First-principles data

r2SCAN run on CoPdNi intermetallic (space group P3m1, No. 156), (11-20)-oriented surface, 6.5 Å film (remark: doubtful: it includes the strain energy of another functional's geometry) finished: specific surface energy = 1.85 J/m2